Calculated properties

WC run on silver sulfite (Ag2SO3) (P21/c, No. 14), (001) slab, 14.1 Å thin film finished: ionization energy = 5.92 eV
GAM run on Ge1 K1 N1 O1 (Pca21, No. 29), (100) slab, 5.7 Å thin film finished: ionization energy = 3.93 eV
r2SCAN meta-GGA run on Mg2 Pb3 S3 Se2 (R-3m, No. 166), (11-20) slab, 8.0 Å thin film finished: ionization energy = 5.28 eV
DFT (PBEsol) run on Ag1 I5 Na4 (R-3m, No. 166), (11-20) slab, 8.9 Å thin film finished: ionization energy = 5.31 eV
r2SCAN meta-GGA run on I2 Pd1 Se1 (P-1, No. 2), (100) slab, 12.3 Å thin film finished: ionization energy = 5.57 eV
r²SCAN+rVV10 run on Mo1 Se6 V1 W1, neutral Mo-on-Se antisite (Mo_{Se}) (next to 2 Mo and 1 W) in a sheet, 27 atoms per supercell (remark: doubtful) finished: ionization energy = 4.85 eV
r2SCAN meta-GGA run on ordered In0.4Al0.6N (C2, No. 5), (100) slab, 7.3 Å thin film finished: ionization energy = 4.12 eV
DFT-LDA run on In1 Sb1 Se3 (Cmc21, No. 36), 2D slab, 1L finished: ionization energy = 5.46 eV